DFT results

crystal & space group & system & theory & remark & result \\
\hline
FePtSbO6 & #163 & - & r2SCAN+U & - & total magnetic moment per atom 0.0 Bohr magnetons per atom \\
Ca5Rh2 & C2/c & (311) surface & r2SCAN & - & surface energy per unit area 0.7 J/m2 \\
Si2Te & #63 & temperature: 300, grain: 1 & r2SCAN+rVV10 & without scattering by electrons & largest eigenvalue of κ_lat (r2SCAN, phonon BTE, T = 300 K) 25.36 W/mK; direction-averaged phonon thermal conductivity of the isotopically pure crystal at 300 K from the Boltzmann transport equation with r2SCAN 16.05 W/mK; aa component of the lattice thermal conductivity tensor at 300 K (BTE with r2SCAN force constants) 25.36 W/mK; component of the lattice thermal conductivity tensor along b at 300 K (DFT-r2SCAN, BTE) 1.30 W/mK; lattice thermal conductivity along [001] at 300 K obtained by solving the BTE with r2SCAN force constants 17.78 W/mK \\
Hf2S & #194 & (10-10) slab & r2SCAN & - & E_vac − EF 4.2 eV \\
Bi2TeS2 & #160 & - & AMSET without the carriers' screening of phonons (r2SCAN's bands fitted to HSE06's, with spin-orbit coupling) & - & n-type carrier mobility at 600 K computed with AMSET 56 cm²/Vs; maximum n-type power factor at 600 K (AMSET) 4.1 μW/(cm K²); thermoelectric power from AMSET for 10¹⁹ electrons/cm³ at 600 K -203 uV/K; ZT at optimal n-type doping (T = 600 K, assumed κL) 0.19; electron mobility μe at 600 K along the second-highest-mobility axis (AMSET) 74 cm²/Vs; intrinsic electron–polar-phonon scattering rate at 600 K 109.4 per ps \\
Ho6ZnSe4 & Cmcm & - & r2SCAN+rVV10 & - & mass per unit volume 8.54 g cm⁻³; E_hull (compound itself excluded from the hull) 30 meV per atom; total DOS at the Fermi energy 0.65 per eV per atom \\
Ba2OTe & #129 & - & r2SCAN+rVV10 & - & elastic shear modulus 18 GPa; Young modulus 47 GPa \\
RbSbS3 & #4 & - & r2SCAN+rVV10 & - & total magnetic moment per atom 0.0 Bohr magnetons per atom \\
Zr2RuGa3 & #194 & - & r2SCAN & - & E_form -0.6 eV/atom \\
PbSnTe2 & #166 & - & an optimally tuned hybrid (PBE-based) & - & optimally tuned short-range exact-exchange fraction 23.0 %; spread of the Wannier function used for tuning 5.75 Å² \\
BiRuTe & P21/c & temperature: 600, bands: hse06, carriers: electrons, doping: 19 & AMSET without the carriers' screening of phonons (r2SCAN's bands fitted to HSE06's, without spin-orbit coupling) & - & thermoelectric power from AMSET for 10¹⁹ electrons/cm³ at 600 K -453 uV/K; maximum n-type power factor at 600 K (AMSET) 64.0 μW/(cm K²); AMSET power factor at 600 K and optimal electron doping along the most favourable axis 80.4 μW/(cm K²); ratio of the maximum n-type power factor along the best axis to the worst-axis power factor at the same carrier concentration (AMSET, 600 K) 1.3; ZT at optimal n-type doping (T = 600 K, assumed κL) 1.65 \\
LaCo2Ge2 & #139 & - & r2SCAN & - & largest local moment 1.15 μ_B; magnetization 0.00 T; magnitude of the spin polarisation P at the Fermi energy 0.00 %; energy advantage of parallel spin alignment over the best alternative arrangement -25 meV per magnetic atom \\